We ran rev-vdW-DF2 on the band of the rock of CH3 bonded to N (mixed with the antisymmetric N-C stretch of CH3 bonded to N; the 4th highest in wavenumber of 4 such; one mode per cell) at the reacting site after the step O-H* + O-Hf(C5H5)(NMe2)2* → (O)2Hf(C5H5)(NMe2)* + HNMe2 (earlier: HfCp(NMe2)3 binds at O-H and loses NMe2 as HNMe2) on a-SiO2 surface at a coverage of 4.1 OH/nm² (cell area 1.5 nm²) (remark: not checked against measurements; one small patch, and a learned potential made the glass; the product may have lower forms) and found that its surface-normal component of the infrared intensity per cell is 0.2 km/mol.
When an O atom (bonded to 3 In and 1 Zn; 3.64 Å from the defect) at an O vacancy holding one H (charge -1; as H on metal; the missing O was bonded to 2 Ga and 1 Zn; nearest metals Zn at 1.5 Å, Ga at 1.7 Å, Ga at 2.1 Å, In at 3.3 Å and In at 3.8 Å) in amorphous InGaZnO4 of low density (5.24 g/cm³) is calculated with HSE06 on r2SCAN geometries (remark: such values missed their lab check; a learned potential made the glass; metals trap two of the electrons, and in HSE06 such forms are almost never as stable as charge +1), the nuclear quadrupole coupling constant C_Q of ¹⁷O is 3.72 MHz.